At the B3LYP level, a Cl substitutional on S (site 3 of 3) in orthorhombic Cu2ZnSnS4 (space group Pmn2_1) (1 in 16) (remark: doubtful) shows a computed widest gap near the Fermi level of 0.932 eV.